Simulation summary

Formula  Symmetry  Functional  Result
V5Ir  Cmmm  r²SCAN  states at Fermi level with spin-orbit coupling 0.68 per eV per atom; cohesive energy with spin-orbit coupling 5.28 eV/atom
Pd7Pt  Fm-3m  r²SCAN  states at Fermi level with spin-orbit coupling 1.65 per eV per atom
La3PI3  I4132  r2SCAN+rVV10  states at Fermi level with spin-orbit coupling 0.58 per eV per atom
Ac4AuI5  C2/m  r2SCAN+rVV10  states at Fermi level with spin-orbit coupling 0.37 per eV per atom
MgNi4Sn5  C2/m  r²SCAN  states at Fermi level with spin-orbit coupling 0.36 per eV per atom
CaNi3PtB  P6/mmm  r²SCAN  states at Fermi level with spin-orbit coupling 0.38 per eV per atom; cohesive energy with spin-orbit coupling 4.97 eV/atom
Ta3Nb4Ru  P4/mmm  r²SCAN  states at Fermi level with spin-orbit coupling 0.93 per eV per atom; cohesive energy with spin-orbit coupling 6.88 eV/atom
PdPt6Zn2  C2/m  r²SCAN  states at Fermi level with spin-orbit coupling 0.89 per eV per atom